Computed values

* a free-standing (-111) film of 6 cation layers cut from monoclinic (P21/c) Hf0.5Zr0.5O2, Hf and Zr in alternate planes, bare, doped with 2 Sm for Hf and 1 O vacancy per 44 Å² cell, dopants in the second cation layer: r2SCAN+rVV10 (remark: this method missed its lab check; includes a move of the O vacancy to the surface) segregation energy from the film's middle (negative if favorable) -0.530 eV per Sm